1. a-Si3N4 surface bearing 4.3 NH2 groups and 4.3 NH groups per nm², reaction N-H* + Mo(cht)(CO)3 → N-Mo(CO)3(cht·H)* (Mo(cht)(CO)3 = tricarbonyl(cycloheptatriene)molybdenum), A = 1.16 nm² per cell: ωB97M-V//r²SCAN+rVV10 (remark: r2SCAN+rVV10 missed its lab check on barriers; a higher saddle may lie on the way; a lower path may exist; its edge-sharing tetrahedra may be unusually reactive; one patch of a glass that a learned potential made; the slab has a lower form) reaction barrier from the adsorbed state 1.96 eV, ΔE‡ relative to the separated reactants 1.00 eV
2. α-cristobalite SiO2(101) with single silanols (one OH per surface Si) at 4.9 per nm², reaction O-Zr(NEtMe)3* + NH3 → O-Zr(NH2)(NEtMe)2* + HNEtMe (co-reactant's ligand exchange; following O-H* + Zr(NEtMe)4 → O-Zr(NEtMe)3* + HNEtMe; the grafted Zr is bonded to one O and one OH of the surface), A = 1.63 nm² per surface cell: RPBE//r²SCAN+rVV10 (remark: r2SCAN+rVV10 missed its lab check on barriers; a lower path may exist) energy barrier measured from the adsorbed state 0.40 eV, ΔE_TS with reactants at infinite separation as reference 0.19 eV, reverse barrier from an intermediate 0.34 eV, E_a,overall incl. desorption (largest energy increase from any state to a later one) 0.40 eV